Within ωB97X-D3(BJ), gaseous Ni(CO)2(thf) (name: dicarbonyl(tetrahydrofuran)nickel) is found to have a zero-point vibrational energy of 3.678 eV.
A substitutional Ca impurity at the Hf site in baddeleyite-type hafnium oxide (charge -2, atom: Hf with 7 O at 2.00 to 2.26 Å, 3.3 Å from the defect) was studied in r²SCAN, where its net Bader charge on Hf in the ground state equals 2.63 e and its Bader charge difference Δq of Hf (defective minus pristine crystal) equals -0.02 e.
A vacancy on the Al sublattice in wurtzite aluminum nitride [P63mc] (charge -1, spin 1, about Cs symmetry, nucleus: N with 3 Al at 1.79 to 1.82 Å, 3.37 Å from the atom with the most spin, mean of 2 alike) was studied in DD-PBE0 on HSE06 geometries (remark: the sign means little, as η is near 1), where its ¹⁴N NQCC equals -0.43 MHz.
Within LAK on r2SCAN geometries, a Zn atom (bonded to 5 O; 3.02 Å from the defect) at interstitial H (charge -1; as a hydroxyl; nearest metals Zn at 2.4 Å, Ga at 2.5 Å, Ga at 2.6 Å, In at 2.8 Å and Ga at 2.8 Å) in amorphous In-Ga-Zn oxide (In:Ga:Zn = 2:1:2) (remark: such values missed their lab check; a learned potential made the glass; the structure isn't a minimum in HSE06; it may ionize in a larger cell; metals trap two of the electrons, and in HSE06 such forms are almost never as stable as charge +1; includes a lasting rearrangement of the glass) is found to have a zinc-67 quadrupolar coupling C_Q of -18.0 MHz.
An O atom (of a hydroxyl; neighbours Zn at 2.08 Å (which has 4 O), Ga at 2.13 Å (5 O), In at 2.18 Å (5 O); H at 0.974 Å; 0.97 Å from the defect) at interstitial H (charge +1; as a hydroxyl; nearest metals Zn at 2.5 Å, Ga at 2.5 Å, In at 2.6 Å, In at 3.4 Å and In at 3.4 Å) in amorphous InGaZnO4 (1 eV broadening, energy scale calibrated to ZnO's measured peak) was studied in r2SCAN with a full core hole (remark: not checked against measurements; a learned potential made the glass), where its O K-edge XAS peak cross-section (1st of 2 peaks) equals 1.59 Mb and its cross section at the 2nd of 2 maxima in the O K-edge NEXAFS equals 0.98 Mb.
An ordered monolayer of the silanetriol C7H10O3Si (O-H* + R-Si(OH)3 → O-Si(OH)2R* + H2O, R = benzyl) on α-cristobalite SiO2(101) with 4.9 single silanols per nm² (2.45 molecules per nm², 1 per cell) was studied in rev-vdW-DF2 (remark: this kind of calculation missed its lab check; such changes were mostly too negative; the silanes aren't cross-linked), where its ΔWF upon coating (vacuum-level offset, band bending not included) equals -1.14 eV.
Within r2SCAN+rVV10, a gain peak (mostly the Ge-H stretch of GeH bonded to three Ge) in the infrared difference spectrum (after less before, reacting groups only, field normal to the surface, 20 cm-1 line width) of the step O-H* + MoO2Cl2 → O-MoO2Cl* + HCl on 2×1-reconstructed (100) face of germanium with each row consisting of identically oriented OH–Ge–Ge–H dimers (cell covering 1.3 square nanometres) (remark: not checked against measurements; this method's intensities are noisy on Si and Ge, and weak ones by twofold or more; the product may have lower forms) is found to have a per-cell gain in infrared absorption intensity, given as that of one equally tall line of 4.4 km/mol.
Within RPBE//r2SCAN+rVV10, the etch step (*Si)CF3 → *SiF + CF2(g) (CF2 leaving; once the site has reacted with 2 F2; C in place of the reacting Si atom) on silicon (100) surface in the 2×1 reconstruction with one fluorine atom at each end of every dimer (computational cell spanning 1.18 nm² in the surface plane) (remark: r2SCAN+rVV10 missed its lab check on barriers; a lower path may exist; other bonds change too; the saddle covers only part of the step) is found to have an activation energy barrier of 1.19 eV and an overall activation energy (maximum energy rise from any state to any later state, desorption included) of 1.26 eV.